{"formula": "4H-SiC", "sg": "P63mc", "case": "B on Si's site next to S on C's site, 4H polytype, charge 0, spin 1/2, on the hexagonal site of C and the hexagonal site of Si, about Cs symmetry, nucleus: S with 1 B at 2.09 Å and 3 Si at 2.18 to 2.23 Å, part of the defect, 2.23 Å from the atom with the most spin", "xc": "PBEsol on HSE06 geometries", "remark": "the cell is far too small for this state; sensitive to the k-mesh", "³³S NQCC [MHz]": 2.08, "atomic spin population (Voronoi partitioning) [electrons]": 0.022}
{"formula": "cubic diamond (carbon)", "case": "substitutional S impurity, charge -1, spin 1/2, about C2v symmetry, nucleus: S with 4 C at 1.71 to 1.80 Å, part of the defect and with the most spin", "xc": "PBEsol on HSE06 geometries", "remark": "probably depends on the cell's size", "³³S NQCC [MHz]": 12.3, "atomic spin population (Voronoi partitioning) [electrons]": 0.214}
{"formula": "germanium", "case": "S-vacancy complex, at the measured lattice, charge +1, spin 1/2, about Cs symmetry, nucleus: S with 3 Ge at 2.41 Å, part of the defect, 3.95 Å from the atom with the most spin", "xc": "hybrid DFT (HSE06)", "remark": "probably depends on the cell's size; sensitive to the k-mesh", "³³S NQCC [MHz]": 22.2, "electric field gradient asymmetry parameter": 0.01, "atomic spin population (Voronoi partitioning) [electrons]": 0.005, "p-projected spin magnetization within the atom's PAW sphere [electrons]": 0.001}
{"formula": "gallium arsenide", "case": "complex of a S-for-As substitution and a Ga vacancy, charge 0, spin 1, about Cs symmetry, nucleus: S with 3 Ga at 2.37 Å, part of the defect, 4.01 Å from the atom with the most spin", "xc": "PBEsol on HSE06 geometries", "remark": "the ground state is unsure", "³³S NQCC [MHz]": 18.5, "atomic spin population (Voronoi partitioning) [electrons]": 0.015}
{"formula": "monoclinic hafnium oxide", "sg": "P2₁/c", "case": "complex of a S-for-O substitution and a Si-for-Hf substitution, charge -1, spin 1/2, on the O site with 4 Hf at a mean 2.20 Å, about C1 symmetry, nucleus: S with 1 Si at 2.26 Å and 3 Hf at 2.46 to 2.50 Å, part of the defect, 2.26 Å from the atom with the most spin", "xc": "PBEsol on HSE06 geometries", "remark": "this charge is never the stable one", "³³S NQCC [MHz]": -13.7, "atomic spin population (Voronoi partitioning) [electrons]": 0.129}
{"formula": "alpha-quartz silica", "sg": "P3₂21", "case": "complex of an As-for-Si substitution and a S-for-O substitution, charge 0, spin 1/2, about C1 symmetry, nucleus: S with 1 Si at 2.07 Å and 1 As at 2.34 Å, part of the defect and with the most spin", "xc": "hybrid DFT (HSE06)", "³³S NQCC [MHz]": 27.9, "electric field gradient asymmetry parameter": 0.56, "atomic spin population (Voronoi partitioning) [electrons]": 0.438, "integrated s spin density inside the atomic PAW sphere [electrons]": 0.010, "p-projected spin magnetization within the atom's PAW sphere [electrons]": 0.293, "d-projected spin magnetization within the atom's PAW sphere [electrons]": 0.001}
{"formula": "aluminum nitride", "case": "complex of a Ca-for-Al substitution and a S-for-N substitution, charge +1, spin 1/2, about Cs symmetry, nucleus: S with 3 Al at 2.18 to 2.19 Å and 1 Ca at 2.47 Å, part of the defect, 3.52 Å from the atom with the most spin", "xc": "hybrid DFT (HSE06)", "³³S NQCC [MHz]": 7.52, "electric field gradient asymmetry parameter": 0.09, "atomic spin population (Voronoi partitioning) [electrons]": 0.002, "p-projected spin magnetization within the atom's PAW sphere [electrons]": 0.002}